First-principles data

r2SCAN+rVV10 run on bare W(110), Mo atom (bonded to 8 C, and to 4 W of the surface) of intact adsorbed Mo(C6H6)2, coverage 0.88 per nm² (remark: partly dissociated, with a bond stretched by over 18%) finished: smallest bonded Mo–C distance = 2.26 Å, d_max(Mo–C) = 2.42 Å, shortest Mo–W bond length to the surface = 2.63 Å, max. Mo-W bond length (adsorbate-substrate) = 3.00 Å, height h above the top non-H atom of the adsorbate-free slab = 2.2 Å